Relaxed structures from a DFT study of N2 adsorbed on Mo(110) precovered with 1.8 CH2CHCHCH2 per nm²

They can include metastable forms and reference structures, such as a clean host or a free molecule. Learned potentials proposed many of the starting structures, and made any amorphous part.

A slab (C8H12Mo64N2), relaxed in rev-vdW-DF2 with the first 32 atoms held:
86
Lattice="10.9074 0 0 -3.6358 10.2836 0 0 0 22.5" pbc="T T F"
Mo 0 0 6
Mo 2.727 0 6
Mo 5.454 0 6
Mo 8.181 0 6
Mo -0.909 2.571 6
Mo 1.818 2.571 6
Mo 4.545 2.571 6
Mo 7.272 2.571 6
Mo -1.818 5.142 6
Mo 0.909 5.142 6
Mo 3.636 5.142 6
Mo 6.363 5.142 6
Mo -2.727 7.713 6
Mo 0 7.713 6
Mo 2.727 7.713 6
Mo 5.454 7.713 6
Mo 0.909 1.285 8.226
Mo 3.636 1.285 8.226
Mo 6.363 1.285 8.226
Mo 9.089 1.285 8.226
Mo 0 3.856 8.226
Mo 2.727 3.856 8.226
Mo 5.454 3.856 8.226
Mo 8.181 3.856 8.226
Mo -0.909 6.427 8.226
Mo 1.818 6.427 8.226
Mo 4.545 6.427 8.226
Mo 7.272 6.427 8.226
Mo -1.818 8.998 8.226
Mo 0.909 8.998 8.226
Mo 3.636 8.998 8.226
Mo 6.363 8.998 8.226
Mo 5.453 0.029 10.439
Mo 5.455 7.706 10.441
Mo 4.539 10.257 10.422
Mo 2.72 0 10.451
Mo 1.819 2.571 10.481
Mo 4.535 2.58 10.465
Mo 7.264 2.56 10.498
Mo 9.989 2.591 10.468
Mo 3.641 5.14 10.493
Mo 6.397 5.145 10.465
Mo 9.085 5.123 10.452
Mo 0.925 5.15 10.458
Mo -0.024 7.717 10.456
Mo 2.71 7.725 10.474
Mo 8.172 7.72 10.455
Mo -3.634 10.279 10.498
Mo -0.933 6.442 12.536
Mo 3.552 1.3 12.618
Mo 6.325 1.27 12.59
Mo 0.024 3.876 12.618
Mo 7.215 6.427 12.565
Mo 4.519 6.47 12.606
Mo 3.624 8.954 12.6
Mo 6.382 8.988 12.63
Mo 0.886 1.273 12.651
Mo 9.069 1.266 12.679
Mo 2.672 3.928 12.7
Mo 5.51 3.934 12.652
Mo 1.836 6.434 12.659
Mo 0.929 8.976 12.67
Mo 8.277 3.849 12.759
Mo -1.767 8.994 12.753
N 4.019 2.974 13.936
N 5.102 2.221 14.009
C 10.017 1.343 14.615
C -1.335 3.835 14.623
H -1.053 6.588 14.642
C -1.381 7.668 14.568
C 1.114 8.082 14.612
C 2.202 9.07 14.586
C 5.799 10.277 14.58
H -0.213 3.934 14.747
C -0.262 8.593 14.74
C 9.091 2.466 14.775
H 3.191 8.598 14.801
H 6.559 9.476 14.782
H 0.186 1.477 14.892
H 1.332 7.027 14.916
H -2.254 7.787 15.22
H 2.057 10.001 15.151
H 4.9 10.113 15.187
H 9.106 4.598 15.26
H 8.194 2.294 15.383
H -0.403 9.473 15.378

A slab (C8H12Mo64N2), relaxed in rev-vdW-DF2 with the first 32 atoms held:
86
Lattice="10.9074 0 0 -3.6358 10.2836 0 0 0 22.5" pbc="T T F"
Mo 0 0 6
Mo 2.727 0 6
Mo 5.454 0 6
Mo 8.181 0 6
Mo -0.909 2.571 6
Mo 1.818 2.571 6
Mo 4.545 2.571 6
Mo 7.272 2.571 6
Mo -1.818 5.142 6
Mo 0.909 5.142 6
Mo 3.636 5.142 6
Mo 6.363 5.142 6
Mo -2.727 7.713 6
Mo 0 7.713 6
Mo 2.727 7.713 6
Mo 5.454 7.713 6
Mo 0.909 1.285 8.226
Mo 3.636 1.285 8.226
Mo 6.363 1.285 8.226
Mo 9.089 1.285 8.226
Mo 0 3.856 8.226
Mo 2.727 3.856 8.226
Mo 5.454 3.856 8.226
Mo 8.181 3.856 8.226
Mo -0.909 6.427 8.226
Mo 1.818 6.427 8.226
Mo 4.545 6.427 8.226
Mo 7.272 6.427 8.226
Mo -1.818 8.998 8.226
Mo 0.909 8.998 8.226
Mo 3.636 8.998 8.226
Mo 6.363 8.998 8.226
Mo 9.987 2.55 10.433
Mo 6.386 5.138 10.426
Mo 2.719 7.734 10.445
Mo 5.434 7.692 10.432
Mo -0.919 10.264 10.43
Mo 5.442 0.004 10.47
Mo 1.815 2.587 10.485
Mo 4.53 2.579 10.484
Mo 7.264 2.575 10.483
Mo -1.794 5.122 10.472
Mo 0.931 5.139 10.482
Mo 3.656 5.143 10.505
Mo -0.018 7.731 10.482
Mo 8.179 7.696 10.465
Mo -3.607 10.271 10.452
Mo 4.552 10.272 10.477
Mo 0.921 1.266 12.561
Mo 3.66 1.276 12.591
Mo 9.11 1.253 12.609
Mo 5.482 3.906 12.64
Mo 8.206 3.889 12.641
Mo 4.616 6.442 12.551
Mo 7.315 6.359 12.569
Mo 1.823 6.495 12.59
Mo 0.927 9.002 12.606
Mo 3.61 9.043 12.629
Mo 6.433 1.258 12.677
Mo -0.014 3.864 12.708
Mo -0.917 6.433 12.656
Mo 6.357 8.977 12.662
Mo -1.827 9.06 12.749
Mo 2.641 3.97 12.893
N 5.154 2.152 14.022
N 4.072 2.903 13.968
C 1.348 0.004 14.608
C -1.333 3.842 14.61
C -0.267 4.857 14.604
C 2.218 5.335 14.644
C 5.052 8.812 14.553
C 6.137 9.808 14.635
H 1.008 1.081 14.695
H 1.893 6.426 14.679
H 8.563 4.283 14.808
C 1.111 4.401 14.822
H -0.524 5.925 14.848
H 4.049 9.266 14.78
C 7.519 9.337 14.762
H 9.525 0.563 14.946
H 5.186 7.878 15.117
H 9.735 2.953 15.234
H 3.079 5.233 15.314
H -1.412 10.169 15.258
H 7.69 8.435 15.359
H 1.254 3.55 15.5

A slab (C8H12Mo64N2), relaxed in rev-vdW-DF2 with the first 32 atoms held:
86
Lattice="10.9074 0 0 -3.6358 10.2836 0 0 0 22.5" pbc="T T F"
Mo 0 0 6
Mo 2.727 0 6
Mo 5.454 0 6
Mo 8.181 0 6
Mo -0.909 2.571 6
Mo 1.818 2.571 6
Mo 4.545 2.571 6
Mo 7.272 2.571 6
Mo -1.818 5.142 6
Mo 0.909 5.142 6
Mo 3.636 5.142 6
Mo 6.363 5.142 6
Mo -2.727 7.713 6
Mo 0 7.713 6
Mo 2.727 7.713 6
Mo 5.454 7.713 6
Mo 0.909 1.285 8.226
Mo 3.636 1.285 8.226
Mo 6.363 1.285 8.226
Mo 9.089 1.285 8.226
Mo 0 3.856 8.226
Mo 2.727 3.856 8.226
Mo 5.454 3.856 8.226
Mo 8.181 3.856 8.226
Mo -0.909 6.427 8.226
Mo 1.818 6.427 8.226
Mo 4.545 6.427 8.226
Mo 7.272 6.427 8.226
Mo -1.818 8.998 8.226
Mo 0.909 8.998 8.226
Mo 3.636 8.998 8.226
Mo 6.363 8.998 8.226
Mo 5.456 0.032 10.448
Mo 0.923 5.159 10.436
Mo 5.442 7.701 10.442
Mo 4.54 10.269 10.449
Mo -0.889 2.564 10.47
Mo 1.831 2.59 10.472
Mo 4.535 2.58 10.462
Mo 7.261 2.579 10.49
Mo -1.809 5.113 10.466
Mo 3.642 5.144 10.492
Mo 6.386 5.15 10.463
Mo -0.027 7.723 10.46
Mo 2.714 7.731 10.472
Mo 8.174 7.716 10.464
Mo -3.622 10.265 10.466
Mo -0.933 10.277 10.466
Mo 3.584 1.288 12.597
Mo 6.361 1.285 12.627
Mo 8.988 1.257 12.564
Mo 5.508 3.913 12.644
Mo -0.932 6.433 12.552
Mo 1.813 6.423 12.641
Mo 7.225 6.398 12.574
Mo 4.51 6.47 12.611
Mo 3.641 8.945 12.632
Mo 6.376 8.943 12.608
Mo 0.792 1.243 12.733
Mo -0.021 3.802 12.667
Mo 2.678 3.921 12.662
Mo 8.241 3.869 12.696
Mo 0.919 8.982 12.677
Mo -1.771 8.989 12.799
N 5.053 2.21 13.994
N 3.977 2.973 13.956
C 10.401 1.084 14.478
H 9.281 0.933 14.63
H -1.022 6.539 14.635
C -1.358 7.623 14.585
C 1.136 8.064 14.608
C 2.209 9.07 14.581
C -3.335 10.12 14.571
C -0.025 2.433 14.735
C -1 3.552 14.653
H 6.868 9.245 14.716
C -0.243 8.552 14.765
H 3.218 8.627 14.795
H 8.852 3.237 14.874
H 1.375 7.008 14.893
H 2.052 9.992 15.156
H -0.743 4.405 15.293
H -2.217 7.709 15.26
H 0.849 2.573 15.381
H -0.383 9.422 15.419
H -2.614 10.055 15.4

A slab (C8H12Mo64N2), relaxed in rev-vdW-DF2 with the first 32 atoms held:
86
Lattice="10.9074 0 0 -3.6358 10.2836 0 0 0 22.5" pbc="T T F"
Mo 0 0 6
Mo 2.727 0 6
Mo 5.454 0 6
Mo 8.181 0 6
Mo -0.909 2.571 6
Mo 1.818 2.571 6
Mo 4.545 2.571 6
Mo 7.272 2.571 6
Mo -1.818 5.142 6
Mo 0.909 5.142 6
Mo 3.636 5.142 6
Mo 6.363 5.142 6
Mo -2.727 7.713 6
Mo 0 7.713 6
Mo 2.727 7.713 6
Mo 5.454 7.713 6
Mo 0.909 1.285 8.226
Mo 3.636 1.285 8.226
Mo 6.363 1.285 8.226
Mo 9.089 1.285 8.226
Mo 0 3.856 8.226
Mo 2.727 3.856 8.226
Mo 5.454 3.856 8.226
Mo 8.181 3.856 8.226
Mo -0.909 6.427 8.226
Mo 1.818 6.427 8.226
Mo 4.545 6.427 8.226
Mo 7.272 6.427 8.226
Mo -1.818 8.998 8.226
Mo 0.909 8.998 8.226
Mo 3.636 8.998 8.226
Mo 6.363 8.998 8.226
Mo 6.368 5.164 10.429
Mo 0.011 7.738 10.425
Mo 2.73 7.687 10.422
Mo -0.931 10.282 10.434
Mo 8.168 0.02 10.482
Mo 10.9 0.004 10.458
Mo -0.897 2.584 10.451
Mo 1.812 2.565 10.491
Mo 4.559 2.564 10.484
Mo 7.251 2.555 10.479
Mo 3.65 5.125 10.457
Mo 9.069 5.146 10.459
Mo 0.9 5.152 10.476
Mo -2.725 7.731 10.47
Mo 5.453 7.704 10.491
Mo 1.806 10.263 10.512
Mo 8.182 3.876 12.549
Mo 3.609 1.249 12.633
Mo 0.886 1.294 12.628
Mo 9.134 1.297 12.608
Mo 5.437 3.86 12.594
Mo 1.816 6.394 12.589
Mo 4.566 6.435 12.611
Mo 0.843 8.996 12.554
Mo -1.862 9.069 12.58
Mo 0.01 3.863 12.656
Mo 2.659 3.89 12.68
Mo -0.895 6.446 12.662
Mo 7.29 6.367 12.746
Mo 3.64 8.969 12.701
Mo 6.366 8.992 12.653
Mo 6.501 1.232 12.903
N 5.007 2.222 13.965
N 3.939 2.997 14.024
C 7.756 5.117 14.591
C -0.669 5.574 14.611
C 0.418 6.569 14.56
C 4.029 7.688 14.59
C 4.642 9.024 14.604
C 7.903 1.24 14.67
H 9.039 1.294 14.707
H 8.099 4.043 14.673
C -2.045 6.058 14.756
H 1.408 6.091 14.77
H 4.775 6.87 14.773
H 5.735 9.13 14.848
C 3.754 10.169 14.828
H -0.43 4.52 14.903
H 0.287 7.491 15.144
H 6.882 5.23 15.244
H 3.141 7.543 15.217
H 7.517 2.002 15.356
H -2.203 6.949 15.373
H 2.893 10.012 15.489
